When pyrargyrite Ag3SbS3 (R3c, No. 161) (+1.2% biaxial strain in the (0001) plane) is calculated with LDA, the E_strain is 0.305 meV/atom and the direction-averaged in-plane stress σip (positive for tension) is 0.201 GPa.

When orthorhombic Pb3CdSeTe3 (Amm2, No. 38) (+2.4% shear strain between [010] and [100]) is calculated with PET-MAD-S 1.6 (machine-learned potential), the E_strain is 0.657 meV/atom and the τ is 0.267 GPa.

We ran SevenNet-0+D3(BJ) (machine-learned potential) on orthorhombic InAlAsSb (Pmm2, No. 25) (-0.75% biaxial strain in the (100) plane) and found that its E_strain is 0.845 meV/atom and its direction-averaged in-plane stress σip (positive for tension) is -0.630 GPa.

When cubic ZnCr2O4 (Fd-3m, No. 227) (+2.4% biaxial strain in the (001) plane) is calculated with optB86b-vdW+U (remark: not the ground state; doubtful: it includes the strain energy of another functional's geometry), the E_strain is 2.739 meV/atom.

When ScSb3Se4Te2 (R3m) (+1% biaxial strain in the (0001) plane) is calculated with LDA, the E_strain is 1.554 meV/atom and the direction-averaged in-plane stress σip (positive for tension) is 0.923 GPa.

We ran SevenNet-l3i5 (machine-learned potential) on orthorhombic MgGeN2 (+0.75% uniaxial strain along [001]) and found that its E_strain is 0.489 meV/atom and its tension-positive uniaxial stress is 1.741 GPa.

We ran PET-OMat-S (machine-learned potential) on wurtzite CdS (P63mc) (-0.75% biaxial strain in the (0001) plane) and found that its E_strain is 0.821 meV/atom and its direction-averaged in-plane stress σip (positive for tension) is -0.674 GPa.

When trigonal MgZn3O4 (P3m1, No. 156) (+1% biaxial strain in the (0001) plane, other dimensions held) is calculated with PET-MAD-S 1.6 (machine-learned potential), the E_strain is 2.359 meV/atom and the direction-averaged in-plane stress σip (positive for tension) is 3.140 GPa.

We ran PBE on alumotantite (AlTaO4) (-2% biaxial strain in the (100) plane) and found that its E_strain is 10.73 meV/atom and its direction-averaged in-plane stress σip (positive for tension) is -8.214 GPa.

We ran EAM (force field) on orthorhombic CoPt2Ni (Pmmm, No. 47) (+3% biaxial strain in the (100) plane) and found that its E_strain is 20.36 meV/atom and its direction-averaged in-plane stress σip (positive for tension) is 8.566 GPa.

When orthorhombic Co3Pd (Imm2, No. 44) (-3.6% biaxial strain in the (010) plane) is calculated with PET-OMat-S (machine-learned potential), the E_strain is 34.68 meV/atom and the direction-averaged in-plane stress σip (positive for tension) is -11.88 GPa.

We ran MACE-MPA-0 (machine-learned potential) on monoclinic ZrO2 (P21/c) (-1.6% biaxial strain in the (010) plane) and found that its E_strain is 4.832 meV/atom and its direction-averaged in-plane stress σip (positive for tension) is -3.894 GPa.

We ran PBE on an ultrathin sheet of ZrTiP2Cl2 (+1% biaxial strain in its plane) and found that its E_strain is 2.136 meV/atom and its average in-plane stress (tensile positive) is 1.118 N/m.

When monoclinic Ni3In2Bi2 (C2/m, No. 12) (+4.5% biaxial strain in the (100) plane, other dimensions held) is calculated with CHGNet 0.3.0 (machine-learned potential), the E_strain is 33.96 meV/atom and the direction-averaged in-plane stress σip (positive for tension) is 5.360 GPa.

We ran rev-vdW-DF2 on orthorhombic Mo3WS8 (Imm2, No. 44) (+2% biaxial strain in the (010) plane) and found that its E_strain is 11.55 meV/atom and its direction-averaged in-plane stress σip (positive for tension) is 5.173 GPa.

We ran PET-OMAD-S (machine-learned potential) on trigonal MgZnO2 (P3m1, No. 156) (-0.75% biaxial strain in the (0001) plane) and found that its E_strain is 0.825 meV/atom and its direction-averaged in-plane stress σip (positive for tension) is -1.530 GPa.